Simulation summary

Crystal & Case & Theory & Net spin moment of the cell [μB] & Largest spin moment on one atom [μB] \\
\hline
B4 MgS & As_S center, 6.25% As & WC & 1 & 0.315 \\